{"formula": "Y2CoAgBi2", "sg": "R3m", "xc": "GGA-PBEsol", "computed energy separation between the highest filled and lowest empty states [eV]": 0.088, "computed largest gap near E_F [eV]": 0.213}
{"formula": "InGaAlP3", "sg": "Imm2", "xc": "GGA-PBE", "a [Å]": 3.990, "cell parameter along the b axis [Å]": 3.996, "lattice parameter c [Å]": 17.00, "ρ [g cm⁻³]": 3.730, "average nearest-neighbor distance [Å]": 2.422, "minimum distance between any two atoms [Å]": 2.391}